Computed values

With r²SCAN+rVV10, we obtain for NH3 adsorbate on a hydroxylated Y2O3(111) surface (bixbyite structure) with a bridging OH coverage of 3.1 per nm² (not dissociated, surface concentration 0.52E14 cm-2) (remark: not checked against measurements; a bond of the surface opens) an adsorption energy (negative if bound) of -0.85 eV. With r²SCAN+rVV10, we obtain for BuSH adsorbed on α-cristobalite SiO2(101) with 4.9 single silanols per nm² (not dissociated, surface concentration 0.61E14 cm-2) (remark: this method missed its lab check) an adsorption energy (negative if bound) of -0.72 eV. Calculations on HBr on Si(100)-(2×1) where every dimer carries one OH on one atom and one H on the other, the OH always on the same side of the row (not dissociated, surface concentration 0.85E14 cm-2) with RPBE-D3//r²SCAN+rVV10 (remark: not checked against measurements; at best metastable, as a reacted form is lower in r2SCAN+rVV10) yield an adsorption energy (negative if bound) of -0.42 eV. With HSE06-D3//r²SCAN+rVV10, we obtain for MeOH adsorbed on bare monoclinic HfO2(-111) (coverage 0.76 per nm², intact) an adsorption energy (negative if bound) of -1.47 eV. With r²SCAN+rVV10//rev-vdW-DF2, we obtain for MoOBr3 adsorbed on tetragonal MoSi2(110) with mixed Mo/Si termination (remark: the same calculation in rev-vdW-DF2 missed its lab check) an adsorption energy (negative if bound) of -5.04 eV and a formation energy (against Mo(s), HBr(g), H2O(g) and H2(g)) of -5.81 eV. With r²SCAN+rVV10, we obtain for HNMe2 adsorbed on β-Si3N4(0001) with 6.0 OH and 6.0 NH per nm² (coverage 0.67 per nm², intact) (remark: not checked against measurements; the surface is metastable, as it has a lower form) an adsorption energy (negative if bound) of -0.85 eV. With optB88-vdW//rev-vdW-DF2, we obtain for SiI3CH3 adsorbed on Si-terminated PtSi(011) (axes b < a < c) (remark: the same calculation in rev-vdW-DF2 missed its lab check) an adsorption energy (negative if bound) of -0.83 eV and a formation energy (against CH4(g), SiH4(g), HI(g) and H2(g)) of -2.84 eV. Calculations on NH3 adsorbed at the bare (101) facet of anatase-phase TiO2 (not dissociated, surface concentration 0.86E14 cm-2) with RPA@PBEsol//r²SCAN+rVV10 yield an adsorption energy (negative if bound) of -1.17 eV. Calculations on (3-aminopropyl)triethoxysilane adsorbed on TiN(111), with a full layer of NH in the places of the next N (not dissociated, surface concentration 0.68E14 cm-2) with vdW-DF2 (remark: not checked against measurements; an idealized termination) yield an adsorption energy (negative if bound) of -0.86 eV. Calculations on RhCl3 adsorption on Si-terminated MnP-type RhSi(011), axes ordered b < a < c with r²SCAN+rVV10//rev-vdW-DF2 (remark: the same calculation in rev-vdW-DF2 missed its lab check; some starts fell apart, so it may be short-lived) yield an adsorption energy (negative if bound) of -4.97 eV and a formation energy (against Rh(s), HCl(g) and H2(g)) of -2.36 eV. Calculations on HBr adsorbed on C49 TiSi2(021) with Si termination (a < c < b setting) with optB88-vdW//rev-vdW-DF2 (remark: the same calculation in rev-vdW-DF2 missed its lab check; some starts fell apart, so it may be short-lived) yield an adsorption energy (negative if bound) of -0.30 eV. With ωB97M-V//r²SCAN+rVV10, we obtain for H2O adsorbed on amorphous Al2O3 with 7.2 F per nm² (coverage 0.90 per nm², intact) (remark: not checked against measurements; one small patch, and a learned potential made the glass; the surface is metastable, as it has a lower form; a bond of the surface opens) an adsorption energy (negative if bound) of -1.35 eV. With HSE06-D3//r²SCAN+rVV10, we obtain for AlCl3 adsorbed on OH-terminated 4H-SiC(0001), with one OH on each top Si atom (not dissociated, surface concentration 1.02E14 cm-2) (remark: not checked against measurements; an idealized termination; counts from the monomer, though the vapour can be largely dimers) an adsorption energy (negative if bound) of -1.84 eV. With HSE06-D3//r²SCAN+rVV10, we obtain for Hf(NEtMe)4 adsorbed on Ge(100)-(2×1), with one H on each dimer atom (coverage 0.39 per nm², intact) (remark: not checked against measurements) an adsorption energy (negative if bound) of -0.95 eV. Calculations on MoO2Cl2 adsorbed on Mo(110) with an Si precoverage of 10.7 nm⁻² (in-plane cell area 1.12 nm²) with optB88-vdW//rev-vdW-DF2 (remark: the same calculation in rev-vdW-DF2 missed its lab check on clean surfaces; an adsorbed state may be short-lived) yield an adsorption energy (negative if bound) of -2.15 eV. With rev-vdW-DF2//r²SCAN+rVV10, we obtain for InCl3/wz-ZnO(10-10), hydroxylated (terminal OH: 3.0 nm⁻², bridging OH: 3.0 nm⁻², H2O: 3.0 nm⁻²) (not dissociated, surface concentration 0.75E14 cm-2) (remark: not checked against measurements; counts from the monomer, though the vapour can be largely dimers; a bond of the surface opens) an adsorption energy (negative if bound) of -1.76 eV.